We ran r²SCAN+rVV10 on Ba11Ga9C60 [Cm] and found that its heat of formation is -0.14 eV atom⁻¹.
Measurements on Mg3(PO4)2 (P21/c) find a formation enthalpy of -3780.7 kJ/mol (298 K). When Mg3(PO4)2 (magnesium orthophosphate) [Cmce] is calculated with HSE06, the heat of formation is -2.67 eV atom⁻¹.
When MgNi2O3(O2) [Cmcm] is calculated with r²SCAN, the heat of formation is -1.21 eV atom⁻¹.
We ran PBEsol on AlTi6O3 [P6_3/mmc] and found that its heat of formation is -1.77 eV atom⁻¹.
We ran r²SCAN on Hf7Sn2N6 [P-6m2] and found that its heat of formation is -1.52 eV atom⁻¹.
When TlBaPtTaO6 [F-43m] is calculated with r²SCAN, the heat of formation is -2.03 eV atom⁻¹.
When Yb2Pd6Si [R-3m] is calculated with LDA, the heat of formation is -0.84 eV atom⁻¹.
When Ca6Cu6BiSbP4 [Amm2] is calculated with r²SCANh, the heat of formation is -0.90 eV atom⁻¹.
When GaAlTe2 [R3m] is calculated with HSE06+D3, the heat of formation is -0.40 eV atom⁻¹.
We ran r²SCAN+U on Mg3CdV4F16 [Cmmm] and found that its heat of formation is -3.24 eV atom⁻¹.
We ran r²SCAN on Nb3Ni11TlSb2 [P4/mmm] and found that its heat of formation is -0.21 eV atom⁻¹.
When LiGdCl4 [I41/a] is calculated with r²SCAN, the heat of formation is -2.42 eV atom⁻¹.
When Ti2Pd2In [P4/mbm] is calculated with PBEsol, the heat of formation is -0.53 eV atom⁻¹.
We ran PBEsol on Zr2GeSiSe2 [P-4m2] and found that its heat of formation is -1.16 eV atom⁻¹.
We ran r²SCAN+rVV10 on Ag [Pm-3n] and found that its heat of formation is 0.10 eV atom⁻¹.
We ran r²SCAN+rVV10 on BaSrTe2 [R-3m] and found that its heat of formation is -2.07 eV atom⁻¹.
When Zr8AgAl2Bi4N4 [Pm] is calculated with r²SCAN, the heat of formation is -0.93 eV atom⁻¹.
We ran r²SCAN on La4HfN5 [R-3m] and found that its heat of formation is -1.55 eV atom⁻¹.
We ran HSE06 on BaSn2O5 [C2/c] and found that its heat of formation is -2.00 eV atom⁻¹.
We ran r²SCAN0 on LiMgSbO4 [I-4] and found that its heat of formation is -2.18 eV atom⁻¹.
We ran r²SCAN on La2WN3 [Immm] and found that its heat of formation is -1.27 eV atom⁻¹.
We ran r²SCAN+rVV10 on HfTi2O6 [C2/m] and found that its heat of formation is -3.46 eV atom⁻¹.
When Be2GeSiAs4 [I-4] is calculated with r²SCAN+rVV10, the heat of formation is -0.27 eV atom⁻¹.
We ran r²SCAN+rVV10 on Cu2CdGeTe2Se2 [C2] and found that its heat of formation is -0.29 eV atom⁻¹.
We ran r²SCANh on RbReO3 [Cmmm] and found that its heat of formation is -1.76 eV atom⁻¹.
We ran r²SCAN on Cs4SrHgF8 [P4/mbm] and found that its heat of formation is -2.92 eV atom⁻¹.
When K2Zn2Ga7P9 [Imm2] is calculated with r²SCAN+rVV10, the heat of formation is -0.48 eV atom⁻¹.
We ran r²SCAN on Hg4Ir4O13 [F-43m] and found that its heat of formation is -0.67 eV atom⁻¹.
When Ag5InGa24Se40 [P1] is calculated with r²SCAN+rVV10, the heat of formation is -0.64 eV atom⁻¹.
When Sr2BiInS5 [Cmc21] is calculated with r²SCAN+rVV10, the heat of formation is -1.47 eV atom⁻¹.
We ran r²SCAN on La2MgGe2 [P4/mbm] and found that its heat of formation is -0.86 eV atom⁻¹.
We ran LDA on Ti7CdC6H2 [R-3m] and found that its heat of formation is -0.81 eV atom⁻¹.